Computed values

| Compound | Symmetry | Theory | Result |
|---|---|---|---|
| monoclinic KFe2(HSeO3)(SeO3)3 | P2 | r2SCAN+U | hole mass (at 13° from a) 4.3 m_e; hole mass (at 13° from the normal to the ab plane) 6.6 m_e; hole mass (along b) 19 m_e |
| monoclinic sodium copper zinc fluoride Na2CuZnF6 | P21/c | DFT-r2SCAN | hole mass (along b) 2.3 m_e; hole mass (along a) 3.1 m_e; hole mass (normal to the ab plane) 18 m_e |